We ran MACE-MPA-0 (machine-learned potential) on Al3B3N4P2 (P3m1) (remark: doubtful: it includes the strain energy of another functional's geometry) and found that its E_form is -0.17 eV/atom. We ran PBEsol on ScInN₂ (P4/mmm) and found that its E_form is -0.91 eV/atom. We ran PBE on HfMoN (Pmn2₁) (remark: doubtful: it includes the strain energy of another functional's geometry) and found that its E_form is -0.80 eV/atom. When NbMoSe₂Te₂ (P3m1) is calculated with PBE (remark: doubtful: it includes the strain energy of another functional's geometry), the E_form is -0.48 eV/atom. When ZrPd₃Si₃Ge (Pm) is calculated with PET-MAD-S 1.6 (machine-learned potential), the E_form is -0.42 eV/atom. We ran LDA on Sr₂OCl₂ (Cmmm) and found that its E_form is -2.74 eV/atom. We ran PBE on LaMnNi₄Sn (P6₃/mmc) and found that its E_form is -0.24 eV/atom. When ZrSi₅C₄Ge₂ (P3m1) is calculated with SevenNet-0 (machine-learned potential), the E_form is 0.08 eV/atom. When Ti₂NbN₃ (C2/m) (ordering with C2/m symmetry, 44% of pairs unlike) is calculated with SevenNet-0 (machine-learned potential), the E_form is -1.52 eV/atom. We ran BLYP on TiWCo₆ (P4/mmm) (remark: doubtful: it includes the strain energy of another functional's geometry) and found that its E_form is -0.13 eV/atom. When SrAgSeCl (P4/nmm) is calculated with PBEsol, the E_form is -1.41 eV/atom. We ran PBEsol on Fe₅Pt₂Ni₃ (P4/mmm) and found that its E_form is -0.07 eV/atom. When CoNi2Cu2 (I4/mmm) is calculated with r²SCAN (remark: doubtful: it includes the strain energy of another functional's geometry), the E_form is 0.09 eV/atom. When WNbC₂ (R3̄m) is calculated with SevenNet-0 (machine-learned potential), the E_form is -0.19 eV/atom. We ran AM05 on Hg₄SSe₂Te (P3m1) (remark: doubtful: it includes the strain energy of another functional's geometry) and found that its E_form is -0.25 eV/atom. When Hf₂ZrC₃ (I4/mmm) is calculated with r²SCAN (remark: doubtful: it includes the strain energy of another functional's geometry), the E_form is -1.14 eV/atom.